Simulation summary

[HSE06 at r²SCAN's lattice] wurtzite GaN in P63mc, Cd on Ga's site next to S on N's site, charge 0, Cs symmetry: average distance between the defect S atom and 3 neighboring Ga atoms = 2.223 Å